Compound  System  Theory  Remark  Surface stress f along the 7.29 Å cell axis (f > 0 for tension) [N/m]  Surface stress σ$_s$ perpendicular to the 7.29 Å cell vector (negative if compressive) [N/m]  Magnitude of the surface stress f$_{xy}$ (x along the 7.29 Å cell edge) [N/m]
free-standing Hf$_{0.5}$Zr$_{0.5}$O$_2$ slab (parent phase: monoclinic P21/c, orientation: (111), cation layers: 6)  alternating Hf and Zr planes, bare surfaces  r²SCAN+rVV10  not checked against measurements  4.65  1.93  1.40